First-principles data

At the r²SCAN level, MnPt4Co2Ni2 in Immm shows an electronic density of states near the Fermi level (within about 0.4 eV) of 0.825 states/eV per atom, a spin polarisation of the electronic states near the Fermi level of -39.70 %, a max. atomic spin moment ms of 3.819 μ_B and an energy of mixing ΔE_mix (reference states: MnPt4Ni4 and MnPt4Co4, both in space group I4/mmm) of -4.213 meV/atom.